Calculated properties

wurtzite GaN, (Cd$_{\mathrm{Ga}}$ + Mg$_{\mathrm{Ga}}$) complex, charge 0, spin 1, about Cs symmetry, nucleus: Ga with 4 N at 1.92 to 1.95 Å, 3.82 Å from the atom with the most spin, mean of 2 alike
functional: HSE
remark: the isotropic part lacks core polarization
A$_{iso}$(⁶⁹Ga): -17.9 MHz
axial hyperfine coupling constant b of ⁶⁹Ga (with A∥ = a + 2b): 1.19 MHz

monoclinic Ga$_2$O$_3$, Au$_{\mathrm{Ga}}$ defect, charge +1, spin 1/2, on the Ga site with 6 O at a mean 2.00 Å, about C1 symmetry, nucleus: Ga with 4 O at 1.83 to 1.85 Å, 3.42 Å from the atom with the most spin
functional: HSE
remark: the isotropic part lacks core polarization
A$_{iso}$(⁶⁹Ga): -21.6 MHz
axial hyperfine coupling constant b of ⁶⁹Ga (with A∥ = a + 2b): 2.74 MHz